First-principles data

the gas-phase reaction ZnH(OEt) → ZnH(OH) + C2H4 by transition-state theory on PBE0-D3(BJ) (remark: not checked against measurements) => log10(k∞/s⁻¹) at 200 °C -14.2, log10(k∞/s⁻¹) at 300 °C -9.3, log10(k∞/s⁻¹) at 400 °C -5.8
the gas-phase reaction W(OEt)6 → W(OH)(OEt)5 + C2H4 by transition-state theory on ωB97M-V//PBE0-D3(BJ) (remark: not checked against measurements) => log10(k∞/s⁻¹) at 200 °C -14.6, log10(k∞/s⁻¹) at 300 °C -9.6, log10(k∞/s⁻¹) at 400 °C -6.1